First-principles data

[HSE] KAg2VO4 in I-42m, neutral V-on-Ag antisite, 32-atom cell (remark: doubtful): computed maximum gap around the Fermi energy = 1.079 eV
[HSE] Zn5HgS3Te3 in P3m1: computed maximum gap around the Fermi energy = 0.288 eV, computed HOMO-LUMO gap = 0.288 eV